WC gives HgZn₃S₂Se₂ in Amm2 (+2% biaxial strain in the (010) plane, other dimensions held) an average electron effective mass of 0.07 m_0.